First-principles data

- Pb4Cd2Se5Te (P-3m1): rVV10 mean electron effective mass 0.15 m_e
- AgBiSiSe4 (I-4): MS2 mean electron effective mass 0.48 m_e
- Sr2BiPO6 (Cmc2_1): DFT-r2SCAN mean electron effective mass 0.92 m_e
- C20F18N4 (P-1): r2SCAN+D3(BJ) (remark: doubtful) mean electron effective mass 2.67 m_e